DFT results

substitutional Zr at the Al site of the Σ5 (210)[001] symmetric tilt grain boundary in CsCl-type NiAl, Al-site substitution, d = 2.1 Å from the GB plane, GB area per solute 0.73 nm²
functional: r²SCAN
remark: not checked against measurements
segregation energy from substitutional solution in the NiAl bulk (negative when the solute is bound): -0.53 eV

Ti substitution for Al at the coincidence-lattice interface between NiAl(110) and O-terminated α-quartz SiO2(0001), 1.74 nm² of interface per solute atom, surface cell ratio 15:8, relative rotation 30°, residual SiO2 strain 2.9% / 0.8%
functional: RPBE
remark: not checked against measurements; an idealized interface, with no sites tried inside the SiO2; the partner has distorted
segregation energy at the most stable site, relative to a substitutional site in bulk NiAl (negative = favorable segregation): -0.89 eV